- Gd-Ga-Sn compound GdGaSn2 (P4/mmm): r²SCAN total magnetic moment per atom 0.00 μB per atom
- magnesium zirconium oxide Mg2ZrO4 (P4322): r²SCAN total magnetic moment per atom 0.00 μB per atom
- AgGeF6 (P-1): r2SCAN+rVV10 total magnetic moment per atom 0.00 μB per atom
- ScMoSi (P-62m): r²SCAN (remark: the magnetic order is undecided) total magnetic moment per atom 0.24 μB per atom
- iron titanium oxide Fe13Ti7O30 (P1): r²SCAN total magnetic moment per atom 0.00 μB per atom
- BiSbTe2 (P3m1): optB86b-vdW total magnetic moment per atom 0.00 μB per atom
- SrCo2V2O8 (I41cd): r2SCAN+U total magnetic moment per atom 0.00 μB per atom
- titanium vanadium oxide Ti2VO4 (C2221): r2SCAN+U total magnetic moment per atom 0.00 μB per atom
- Sc6TeO12 (R-3): r²SCAN total magnetic moment per atom 0.00 μB per atom
- La2RuC4 (Ibam): r²SCAN total magnetic moment per atom 0.00 μB per atom
- lanthanum tantalum nitride La4TaN5 (I4): r²SCAN total magnetic moment per atom 0.00 μB per atom
- InTe-I: r2SCAN+rVV10 total magnetic moment per atom 0.00 μB per atom